ThCu2 [P6/mmm] by r2SCAN meta-GGA → net magnetization 0.0 μ_B/atom
double perovskite Ba2GdNbO6 [I4/m] by r2SCAN meta-GGA (remark: the magnetic order is undecided) → net magnetization 0.7 μ_B/atom
Ra2HoNbO6 [Fm-3m] by r2SCAN meta-GGA (remark: 4f moments left out) → net magnetization 0.0 μ_B/atom
Lu5Si3N [P63/mcm] by r2SCAN meta-GGA → net magnetization 0.0 μ_B/atom
Al2GeSe [I-42d] by HSE06+D3 → net magnetization 0.0 μ_B/atom
CrB-type PrNi by r2SCAN meta-GGA (remark: 4f moments left out) → net magnetization 0.0 μ_B/atom [experimental value: saturation moment per atom = 1.13 μB (bulk magnetization)]
Zr3Ti2Al3 [P63/mcm] by r2SCAN meta-GGA → net magnetization 0.0 μ_B/atom
Co6Al19 [C2/m] by revTPSS → net magnetization 0.0 μ_B/atom